Formula	Functional	P···H separation in the product after cleavage of this bond [angstrom]	Mayer bond index for the cleaved P-H bond in the product	Interatomic distance R(Rh-P) of the newly created bond in the product [angstrom]	Mayer bond index for the Rh-P bond formed in the product	Interatomic distance R(Rh-H) of the newly created bond in the product [angstrom]	Mayer bond index for the Rh-H bond formed in the product
gas-phase oxidative addition Rh(EtCp)(CO) + PH3 → RhH(EtCp)(PH2)(CO)	ωB97X-D3(BJ)	2.54	0.06	2.33	0.94	1.55	0.83